## monoclinic yttrium oxide (Y₂O₃) (C2/m)
HSE06+BSE results
binding energy of the lowest direct exciton: 0.543 eV
refractive index at 589 nm with excitons: 2.120
experimental value: Y2O3 (Ia-3): refractive index 1.92 (mean index)